Computed values

formula & space group & system & method & electronic DOS in a window of about ±0.2 eV centered on the Fermi energy [states/eV per atom] & spin polarization around the Fermi energy [%] & highest spin magnetic moment among all atomic sites [Bohr magnetons] \\
\hline
FeIrGa & No. 189 & (10$\bar{1}$0) surface plane, 16.4 Å film & DFT-r2SCAN & 0.477 & -29.28 & 3.301 \\